First-principles data

a single Ir adatom at an A step (with a square microfacet), with Al in every second site of its edge, of Ir(111) | transition-state theory on r2SCAN+rVV10 (remark: this method missed its lab check on barriers; the adatom is metastable, as it's lower once it enters or rearranges the surface; the added element's arrangement is assumed; the prefactor is assumed, and may be tenfold off) | frequency per pathway of exchange descent at the step edge at 25 °C: 1e+10 s⁻¹ | frequency per pathway of exchange descent at the step edge at 100 °C: 3.1e+10 s⁻¹ | frequency per pathway of exchange descent at the step edge at 250 °C: 1.1e+11 s⁻¹
a single Mn adatom at a B step (with a triangular microfacet) of Cu(111) | transition-state theory on RPBE with r2SCAN+rVV10's prefactor (remark: the same calculation in r2SCAN+rVV10 missed its lab check on barriers; the prefactor is assumed, and may be tenfold off; only a scale, as the barrier is under 3 kT) | frequency per pathway of exchange descent at the step edge at 400 °C: 1.4e+11 s⁻¹
single W adatom at a type-A step edge (square microfacet) of Ru(0001) | transition-state theory on r2SCAN+rVV10 with PBEsol's prefactor (remark: this method missed its lab check on barriers; the adatom is metastable, as it's lower once it enters or rearranges the surface; the slab's magnetism may be an artefact; the prefactor is assumed, and may be tenfold off) | frequency per pathway of exchange descent at the step edge at 25 °C: 5.8e+06 s⁻¹ | frequency per pathway of exchange descent at the step edge at 100 °C: 7.8e+07 s⁻¹ | frequency per pathway of exchange descent at the step edge at 250 °C: 1.5e+09 s⁻¹ | frequency per pathway of exchange descent at the step edge at 400 °C: 7.8e+09 s⁻¹
single Rh adatom at a B-type step on Rh(111) with Al in every other edge site | transition-state theory on RPBE with PBEsol's prefactor (remark: the same calculation in r2SCAN+rVV10 missed its lab check on barriers; the adatom is metastable, as it's lower once it enters or rearranges the surface; the added element's arrangement is assumed; the prefactor is assumed, and may be tenfold off) | frequency per pathway of exchange descent at the step edge at 25 °C: 1.8e+08 s⁻¹ | frequency per pathway of exchange descent at the step edge at 100 °C: 1.2e+09 s⁻¹ | frequency per pathway of exchange descent at the step edge at 250 °C: 1e+10 s⁻¹ | frequency per pathway of exchange descent at the step edge at 400 °C: 3.4e+10 s⁻¹
a single Mo adatom at a close-packed step, with W in every second site of its edge, of Mo(110) | transition-state theory on PBEsol with r2SCAN+rVV10's prefactor (remark: the same calculation in r2SCAN+rVV10 missed its lab check on barriers; the added element's arrangement is assumed; the prefactor is assumed, and may be tenfold off) | frequency per pathway of exchange descent at the step edge at 25 °C: 1.0 s⁻¹ | frequency per pathway of exchange descent at the step edge at 100 °C: 300 s⁻¹ | frequency per pathway of exchange descent at the step edge at 250 °C: 200000 s⁻¹ | frequency per pathway of exchange descent at the step edge at 400 °C: 7.2e+06 s⁻¹
lone Cu adatom on stepped Co(0001) at the B step (triangular microfacet) | transition-state theory on r2SCAN+rVV10 with RPBE's prefactor (remark: this method missed its lab check on barriers; the prefactor is assumed, and may be tenfold off) | frequency per pathway of exchange descent at the step edge at 25 °C: 9.8e+09 s⁻¹ | frequency per pathway of exchange descent at the step edge at 100 °C: 2.7e+10 s⁻¹